DFT results

At the r²SCAN level, N at the Ru/TiN coincidence phase boundary, (0001) plane of Ru against the Ti-terminated (111) plane of TiN (one solute atom per 1.01 nm², matched at 16:13 surface cells, rotated by 13.9°, TiN strained by 0.3% and 0.3%) (remark: this method missed its lab check; an idealized interface, with no sites tried inside the TiN; the conductor would break within itself first) shows a ΔW<sub>sep</sub> per solute atom (Rice-Wang), solute on the TiN fracture surface, negative for embrittlement of -1.49 eV and a segregation-induced change in W<sub>sep</sub> per unit area (solute staying on the TiN fracture surface) of -0.24 J/m2.

According to ωB97M-V//PBE0-D3(BJ), the gas-phase reaction Al(CH3CH(CH2)CH3)F2 → AlF2 + CH3CH(CH2)CH3 (remark: not checked against measurements) has a ΔH_298K of reaction of 349.7 kJ/mol.

According to r²SCAN, a Zn atom (neighbours O at 2.05, 2.11, 2.13, 2.13 and 2.15 Å; nearest metal In at 2.92 Å; 2.95 Å from the defect) at interstitial H (charge +1; as a hydroxyl; nearest metals Zn at 2.7 Å, In at 2.7 Å, In at 2.9 Å, Zn at 3.0 Å and In at 3.2 Å) in amorphous indium zinc oxide with an atomic In:Zn ratio of 2:1 (remark: not checked against measurements; a learned potential made the glass; without the cell's charged background, about 0.2 eV higher per unit of positive charge; with the core hole its sign may differ) has an initial-state contribution to the Zn 1s binding energy shift from the average over Zn atoms in the defect-free film of 0.01 eV and an initial-state Zn 1s core-level binding energy shift relative to the same atom in the defect-free structure of -0.33 eV.

At the PBEsol on rescaled r²SCAN geometries level, a freestanding [10-10]-oriented nanowire, 0.73 nm in diameter, of TaN in P-6m2, No. 187 (20 atoms per repeat, as Ta10N10) shows a N(E<sub>F</sub>) (with broadening, E<sub>F</sub> within the gap) of 0.221 states/(eV atom).

At the ωB97M-V/SMD//B3LYP-D4 level, the cleavage of the Si–N bond by aqueous F⁻ in the Si(NH<sub>2</sub>)<sub>3</sub>-N(CH<sub>3</sub>)<sub>2</sub> cluster model of SiCN (3 further explicit waters, etchant at 1 mol/L, associative path) (remark: this method missed its lab check) shows an electronic energy of the entrance-channel complex relative to the separated-reactant asymptote of -47.9 kJ/mol, an E<sub>el</sub>(TS1, Si-F formation) − E<sub>el</sub>(separated reactants) of -6.3 kJ/mol, an electronic energy of the first intermediate (adduct) relative to the separated reactants of -29.2 kJ/mol, a ΔE<sub>elec</sub> of the H-transfer transition state TS2 vs. separated reactants of -19.8 kJ/mol, an E<sub>elec</sub> rel. to isolated reactants (2nd intermediate, adduct) of -48.0 kJ/mol and a third-step (Si–N bond scission) transition-state electronic energy relative to the reactants at infinite separation of -16.9 kJ/mol.

At the HISS + transition-state theory with a kT/h prefactor level, a Si dangling bond (backed by three Si, a model of the Pb1 centre) near the interface of Si(001)/SiO<sub>2</sub> interface, model 2 (1.1 Å into the Si from interface 2, total charge +1, reaction: Si-H + H in a bond of the channel → bare Si + H2) (remark: one path at one site in one model; an end point may not be fully relaxed; the same calculation in HSE06 missed its lab check) shows a log10(k<sub>f</sub>/s⁻¹) with zero-point energy correction at 125 °C of 0.6, a log10(k<sub>f</sub>/s⁻¹) with zero-point energy correction at 400 °C of 5.9, a decadic logarithm of the ZPVE-corrected rate constant of the reverse reaction in s⁻¹ at 125 °C of 7.6 and a decadic logarithm of the ZPVE-corrected rate constant of the reverse reaction in s⁻¹ at 400 °C of 10.0.

According to r²SCAN with HSE06 band edges, substitutional As in Si-I (in the growth that favours it most, with chemical potentials relative to the elements of -0.24 eV for As and 0 eV for Si) (remark: not checked against measurements) has a defect formation energy of the +1 charge state for E<sub>F</sub> at the valence band edge of -0.24 eV and a formation energy with the Fermi level at midgap of 0.33 eV.

At the transition-state theory on optB88-vdW//r²SCAN+rVV10 level, the reaction C6H11* + H2O → C6H12O + H* at a full inhibitor layer of 3-hexyne (bound by hexyne + H* → C6H11*; 3.0 per nm²) on monoclinic ZrO<sub>2</sub>(-111), hydroxylated (4.5 bridging OH per nm²) (1.33 nm² cell, gas at 10 Pa) (remark: r2SCAN+rVV10 missed its lab check on layers' densities and losses; a higher saddle may lie on the way; with estimated vibrations) shows a log10 of the surface reaction rate constant relative to the adsorbed state, k in s⁻¹, T = 250 °C of -12.3.

According to r²SCAN, an O atom (bonded to 2 In and 2 Zn; 3.05 Å from the defect) at an O vacancy (charge +2; the missing O was bonded to 1 In and 3 Zn; nearest metals Zn at 1.9 Å, In at 2.6 Å, Zn at 2.7 Å, Zn at 2.7 Å and Zn at 3.1 Å) in amorphous indium zinc oxide with an atomic In:Zn ratio of 1:3 (remark: not checked against measurements; a learned potential made the glass; without the cell's charged background, about 0.2 eV higher per unit of positive charge; with the core hole its sign may differ) has an initial-state contribution to the O 1s binding energy shift from the average over O atoms in the defect-free film of 0.65 eV and an initial-state O 1s core-level binding energy shift relative to the same atom in the defect-free structure of 0.28 eV.

According to ωB97X-D3(BJ), gaseous IrCl3(OH)⁺ (singlet, cation of: trichloro(hydroxo)iridium) has a length of the shortest bond between central Ir and ligand Cl of 2.135 angstrom, a maximum centre-to-ligand Ir–Cl distance of 2.200 angstrom, an Ir-O internuclear distance of 1.805 angstrom, a smallest Cl–Ir–Cl valence angle of 97 °, a largest Cl–Ir–Cl bond angle of 118 ° and a narrowest Cl–Ir–O angle of 94 °.

At the r²SCAN level, an O atom (bonded to 1 In, 2 Ga and 1 Zn at 1.89 to 2.48 Å) in amorphous In-Ga-Zn-O (In:Ga:Zn = 2:1:2) (defect-free, quenched sample 4) (remark: such values missed their lab check; a learned potential made the glass; the sign means little, as η is near 1) shows a NQCC C_Q for ¹⁷O of -1.59 MHz and an EFG tensor asymmetry of 0.93.

At the r²SCAN+rVV10 level, tetragonal KNbO<sub>3</sub> with a 180° domain wall parallel to (110) (at -3% biaxial strain across the polar axis) shows an average potassium bond length within a domain of 2.834 angstrom, an average niobium bond length within a domain of 1.923 angstrom, an avg. K bond length, DW region of 2.832 angstrom, an avg. Nb bond length, DW region of 1.924 angstrom, an avg. K bond length, DW migration TS of 2.833 angstrom and an avg. Nb bond length, DW migration TS of 1.954 angstrom.

According to r²SCAN ΔSCF on r²SCAN+rVV10 geometries, a surface Al atom (bonded to 6 Ru and 3 Al, and to O of the adsorbate; level with the adsorbate-free surface's top heavy atom; one of 2 alike) beside reacted SiMe3(OMe) (split into C3H9OSi (on Al and Ru) and CH3 (on Al and Ru)) on clean (110) surface of RuAl (coverage 1.00 per nm²) (remark: its lab check passed, but had no case like this; its calibration, in a metal, may not carry over; other products may be lower) has an Al 2p3/2 core-level binding energy relative to E<sub>F</sub> (calibrated against one experimental peak) of 72.24 eV.

According to RPBE on rescaled PBEsol geometries, the (2 1 -1) face of WSi<sub>2</sub> (C11b structure, unreconstructed, vicinal to (110), lowest-energy edge termination in PBEsol at midway chemical potentials, whose least coordinated atom is Si with 5 neighbours, stoichiometric) (remark: not checked against measurements) has an electron work function of 4.45 eV.

At the r²SCAN on PBEsol geometries level, randomly distributed substitutional C on Si sites in CoSi in P2<sub>1</sub>3, No. 198 (3.1 per 100 lattice sites, or 6% of the Si sites) shows a DOS at E<sub>F</sub> of 0.20 states/(eV atom).

At the r²SCAN level, an As-on-Al substitution in zinc-blende AlP in F-43m, No. 216 (neutral) shows a distance of the arsenic atom from its nominal lattice position of 0.00 angstrom.

At the ωB97X-D3(BJ) level, gaseous MgMe⁻ (singlet, anion of: methylmagnesium) shows a net Hirshfeld charge on the Mg atom of -0.46 e and a Hirshfeld partial charge on the methyl (Me) ligand of -0.54 e.

At the ωB97M-V/SMD//B3LYP-D4 level, the cleavage of the Si-N bond in Si(OH)<sub>3</sub>-NHSiH<sub>3</sub> (Si3N4 cluster model) by aqueous HF in the presence of H<sub>3</sub>PO<sub>4</sub> (3 further explicit waters, etchant at 1 mol/L, its parts already together, associative path) (remark: this method missed its lab check; ωB97M-V's Si-N barriers are far below those from measured etch rates) shows a Δ‡G at 25 °C (greatest increase from the reactants or any preceding local minimum) of 42.1 kJ/mol and a log10 of the Eyring rate constant per bond (s⁻¹) at 25 °C and 1 M preassociated etchant of 5.4.

According to PBEsol, Si substituting for Al at the coincidence interface of RuAl(110) with Ti-terminated TiN(111) (one solute atom per 1.64 nm², matched at 13:21 surface cells, rotated by 11.3°, TiN strained by 1.7% and -1.2%) (remark: not checked against measurements; an idealized interface, with no sites tried inside the TiN) has a lowest segregation energy, referenced to a substitutional site in bulk RuAl (negative values favour segregation) of -0.25 eV.

According to rev-vdW-DF2, the decomposition of surface-bound CHCHCHCHCH to surface-bound CHCHCHCCH and hydrogen adatom on Cu(111) (remark: this method missed its lab check; the barrier may be too low, as DFT didn't follow the whole path) has a forward activation barrier from the adsorbed reactant of 1.34 eV.

At the ωB97M-V//r²SCAN+rVV10 level, the reaction O-H* + BCl3 → O-BCl2* + HCl (first ligand exchange) on α-cristobalite SiO<sub>2</sub>(101) with 4.9 Q3 silanols (single Si-OH) per nm² (1.63 nm² cell) (remark: not checked against measurements) shows an adsorption energy prior to reaction, negative for binding of -0.71 eV and an E(separated products, best site found) − E(separated reactants) of -0.73 eV.

At the rev-vdW-DF2 level, the reaction NiCl* + H* → Ni* + HCl* on Al/Ni-terminated NiAl(110) (remark: this method missed its lab check; only an estimate, as no saddle converged; the top lies below the separated reactants or products) shows a reaction barrier referenced to the separately adsorbed reactants of 1.48 eV.

At the CCSD(T)//ωB97X-D3(BJ) level, gaseous Ga(O)H (name: hydridooxogallium) (remark: not checked against measurements) shows a vertical IP of 10.27 eV, an ionization energy (adiabatic) of 10.05 eV, an adiabatic EA of 0.69 eV and a vertical detachment energy of the anion of 1.50 eV.

At the ωB97M-V/SMD//B3LYP-D4 with 12 explicit outer waters plus a DLPNO-CCSD(T) correction found without them level, the aqueous equilibrium [GeF2(OH)3]⁻ + H2O ⇌ [GeF2(OH)4]²⁻ + H⁺ (remark: the same calculation in ωB97M-V/SMD missed its lab check; the method's mean absolute error on like measurements is 1.9 log units) shows a pKa value at 25 °C of 13.5.

At the r²SCAN level, a Zn atom (neighbours O at 1.90, 1.97, 2.04 and 2.15 Å; H at 1.72 Å; nearest metal Zn at 2.76 Å; 1.72 Å from the defect) at interstitial H (charge 0; as H on metal; nearest metals Zn at 1.7 Å, In at 2.4 Å, Zn at 3.0 Å, In at 3.2 Å and Zn at 3.2 Å) in amorphous In-Ga-Zn oxide (In:Ga:Zn = 4:2:3) (remark: a learned potential made the glass; the structure isn't a minimum in HSE06; this form is never the stable one in HSE06) shows a l = 0 component of the spin population in the atom's PAW augmentation sphere of -0.018 electrons, a p spin population ρ<sub>p</sub> inside the atom's PAW sphere of -0.001 electrons and a d component of the site-projected spin magnetisation (PAW sphere) of 0.100 electrons.

According to r²SCAN+rVV10, the β-Si<sub>3</sub>N<sub>4</sub>(0001) surface bearing 6.0 NH<sub>2</sub> and 6.0 NH per nm², with adsorbed HfF<sub>4</sub> (coverage 0.67 per nm², intact) has a surface deformation energy of 0.53 eV, a distortion energy of the adsorbate, E<sub>dist</sub>,ads of 0.99 eV, an interaction energy of the strained adsorbate and surface in the distortion/interaction analysis of -3.14 eV, an E<sub>ads</sub>,nl (nonlocal dispersion part of the adsorption energy) of -0.30 eV, a change in zero-point energy upon adsorption of 0.02 eV and a highest-frequency harmonic mode of the adsorbate of 649 cm^-1.

At the r²SCAN level, the F-O pair (F off-centre on a vacant Al site and interstitial O) in Al in Fm-3m (108-site supercell) (remark: not checked against measurements; may include binding to the vacancy beside F; the interaction reaches far, so further shells and periodic images may matter) shows a binding energy of the lowest-energy configuration found (positive = attractive) of 0.353 eV.

At the HISS level, a Cd-on-Ga substitution in wurtzite GaN (net spin 1 μB at charge 0 and 0 μB at charge -1) (remark: such values missed their lab check) shows a vertical emission energy for radiative capture of an electron by the defect in charge state 0 of 2.66 eV, a vertical optical transition energy for electron ionization at q = -1 of 3.82 eV, a photon energy of vertical emission on hole capture at charge -1, if radiative of 0.24 eV and an E<sub>abs</sub> for hole photoemission to the valence band from q = 0 (vertical) of 1.40 eV.

According to dielectric-dependent range-separated hybrid r²SCAN, free-standing 2H-WSe<sub>2</sub> monolayer with an adsorbed Sn atom has a lowest-energy charge state for a mid-gap Fermi level of 0.00 e, a stable charge state, max. of 1 e and a lower end of the range of stable charges of 0.00 e.

According to ωB97M-V//ωB97X-D3(BJ), oxygen atom transfer between WOCl<sub>4</sub> and CO to give WCl<sub>4</sub> and CO<sub>2</sub> in the gas phase has a singlet-path transmission coefficient κ (Eckart tunneling, highest TS, 100 °C) of 1.2, a singlet-path transmission coefficient κ (Eckart tunneling, highest TS, 200 °C) of 1.1, a singlet-path transmission coefficient κ (Eckart tunneling, highest TS, 300 °C) of 1.1 and a singlet-path transmission coefficient κ (Eckart tunneling, highest TS, 400 °C) of 1.1.

At the HSE06-D3(BJ)//r²SCAN+rVV10 with a ωB97M-V cluster correction level, the etch step (*Ge)(*Si)Si(OH)2 + H2O(g) → (*Si)Si(OH)3 + *GeH (H2O breaking the Si-Ge back bond; once the site has reacted with 1 H2O) on Si0.5Ge0.5(100)-(2×1), with one H on each dimer atom (at the Si that starts bonded to O at 1.64, O at 1.65, Si at 2.36 and Ge at 2.40 Å, whose 2.40 Å bond breaks, 1.22 nm² cell) (remark: not checked against measurements; one random arrangement of the alloy) shows a pre-reaction adsorption energy (negative = favorable) of -0.46 eV and a reaction energy from separated reactants to product of -0.72 eV.

According to r²SCAN + harmonic transition-state theory, regular In-O bond near the a-Al<sub>2</sub>O<sub>3</sub>/a-InGaZn<sub>4</sub>O<sub>7</sub> interface (2.0 Å into the amorphous InGaZn4O7 from interface 2, total charge 0, reaction: In-O + H2 → In-H + H-O) (remark: one path at one site in one model; only H's modes are counted; no tunnelling; not checked against measurements) has a forward H/D kinetic isotope effect at 125 °C of 1.9, a forward H/D kinetic isotope effect at 400 °C of 1.8, a reverse H/D kinetic isotope effect at 125 °C of 2.6 and a reverse H/D kinetic isotope effect at 400 °C of 1.9.